First-principles data

Crystal  Symmetry  System  Method  Remark  Result
IrGaS  Pmn21  -  r2SCAN meta-GGA  -  hole conductivity effective mass (directional harmonic mean) 0.336 mₑ
Na2AuCuSe2  C2/m  -  DFT-LDA  doubtful: the gap is so narrow that the bands may be inverted  hole conductivity effective mass (directional harmonic mean) 0.686 mₑ
Sr6Sb2AsBr3  C2/m  -  mTASK  -  hole conductivity effective mass (directional harmonic mean) 0.878 mₑ
LaAlGa2O6  R-3  -  AM05  -  hole conductivity effective mass (directional harmonic mean) 1.628 mₑ
Ba2SeH2  I4/mmm  -  r2SCAN meta-GGA  doubtful  hole conductivity effective mass (directional harmonic mean) 2.374 mₑ
LiInSnTe3Se  P1  -  mBJ  -  hole conductivity effective mass (directional harmonic mean) 0.440 mₑ
LiAlS2 (lithium aluminum disulfide)  P-4m2  -  PBEsol+D3(BJ)  doubtful  hole conductivity effective mass (directional harmonic mean) 1.126 mₑ
Sr6SiGeO2  Imm2  -  HISS  -  hole conductivity effective mass (directional harmonic mean) 0.144 mₑ; highest Gamma-point phonon wavenumber of the calculated cell 361.6 cm⁻¹; energy of mixing ΔE_mix (reference states: Sr3SiO and Sr3GeO, both in space group Imma) 0.060 meV atom⁻¹
Sn2TeSe2S4  C2  -  DFT-LDA  doubtful: the gap is so narrow that the bands may be inverted  hole conductivity effective mass (directional harmonic mean) 0.465 mₑ
MgHgZn2Te4  I-4  -  r2SCAN meta-GGA  -  hole conductivity effective mass (directional harmonic mean) 0.234 mₑ
MgAg2SnS4  I-42m  -  TPSS  -  hole conductivity effective mass (directional harmonic mean) 0.409 mₑ
Cd3Zn2SeTe4  I-4m2  -  DFT-LDA  -  hole conductivity effective mass (directional harmonic mean) 0.158 mₑ; Hill-averaged shear modulus GH 16.48 GPa; Young's modulus E in the Hill approximation 45.12 GPa; C11 85.14 GPa; C12 36.80 GPa
NaLi2I3Br6  C2/m  -  HSE06 hybrid DFT  -  hole conductivity effective mass (directional harmonic mean) 1.304 mₑ; highest Gamma-point phonon wavenumber of the calculated cell 215.5 cm⁻¹
Pb4SnS3Se2  Imm2  -  r2SCAN meta-GGA  doubtful  hole conductivity effective mass (directional harmonic mean) 0.117 mₑ
B5P2AsSb2  R3m  -  DFT-LDA  -  hole conductivity effective mass (directional harmonic mean) 0.256 mₑ
Cs3SO4F  P-43m  -  vdW-DF2  doubtful  hole conductivity effective mass (directional harmonic mean) 2.598 mₑ
Cu2AlGaO4  P-3m1  SL with (m, n) = (1, 1)  TASK  doubtful  hole conductivity effective mass (directional harmonic mean) 4.165 mₑ
TlGeGaF6  P3  -  r2SCAN meta-GGA  doubtful  hole conductivity effective mass (directional harmonic mean) 3.446 mₑ
MgZn3S2Te2  R3m  -  DFT (PBEsol)  -  hole conductivity effective mass (directional harmonic mean) 0.302 mₑ
Cs3Ag3P2  R-3m  -  r2SCAN+D3(BJ)-ATM+SOC  -  hole conductivity effective mass (directional harmonic mean) 1.134 mₑ
Na3HF2  P-3m1  -  DFT (PBEsol)  doubtful  hole conductivity effective mass (directional harmonic mean) 1.736 mₑ
InAlBP3  P3m1  -  DFT-LDA  doubtful: the gap is so narrow that the bands may be inverted  hole conductivity effective mass (directional harmonic mean) 0.249 mₑ
CsCd4P3  P4/mmm  -  DFT (PBEsol)  -  hole conductivity effective mass (directional harmonic mean) 0.197 mₑ; Hill-averaged shear modulus GH 18.00 GPa; Young's modulus E in the Hill approximation 45.79 GPa; C11 84.75 GPa; C12 18.39 GPa
AsSeCl  P3m1  -  DFT-LDA  -  hole conductivity effective mass (directional harmonic mean) 0.747 mₑ; Hill-averaged shear modulus GH 21.11 GPa; Young's modulus E in the Hill approximation 52.79 GPa; C11 96.31 GPa; C12 26.64 GPa